Computed values

When In2Te5 (No. 87) is calculated with LAK (remark: doubtful), the electron effective mass is 0.28 m_0.

When MoTiSe4 (No. 187) is calculated with GFN1-xTB (tight binding) (remark: doubtful: it relaxed to a cell whose proportions differ from the given one's by over 8%), the DOS near E_F (about ±0.2 eV) is 0.290 states/eV per atom.

When Co2LiNaO3 (No. 19) is calculated with r²SCAN, the calculated band gap on the k-point mesh, which may exceed the true gap (0 if below 0.1 eV) is 0.87 eV.

We ran optB88-vdW on WSi (No. 65) and found that its ΔE_f is 0.30 eV/atom.

We ran r²SCAN on a 2D form of CdCaCl4 and found that its calculated band-gap energy is 4.71 eV.

We ran LDA on AuO2 (No. 227) (remark: doubtful) and found that its DOS near E_F (about ±0.4 eV) is 0.901 states/eV per atom.

We ran SevenNet-0 (machine-learned potential) on Ca2ZrTiO6 (P4/mmm) (remark: without LO-TO splitting) and found that its maximum zone-center phonon frequency (no LO-TO splitting) is 801 1/cm.

We ran PBEsol on W3Mo4 (R3m) and found that its cell volume per atom is 15.9 A^3/atom.

When 2H-Ge (external pressure of 1.5 GPa) is calculated with optB88-vdW, the minimum optical phonon frequency ω_min at the Γ point (imaginary modes negative) is 48.18 1/cm.

We ran PBE on VScBC (No. 59) and found that its highest spin moment of any atom is 0.000 μB.

When 3C-SiC (under biaxial strain of +0.5% in the (001) plane) is calculated with GLLB-SC, the calculated lowest direct bandgap is 5.560 eV. Experiment gives unstrained SiC (3C, F-43m) a smallest direct gap of 6.0 eV (298 K).

We ran PW91 on SiGe (No. 166) (ε_biax = +1.5% in the (0001) plane, all other strains zero) and found that its total energy per atom referenced to zero strain is 5.692 meV per atom and its ⟨σ_∥⟩ (tension positive) is 2.694 GPa.